Simulation summary

We ran r2SCAN+rVV10 on As₄Be₂SiSn (I4̄) (-1.6% biaxial strain parallel to (110)) and found that its mean atomic volume is 19.9 Å3/atom.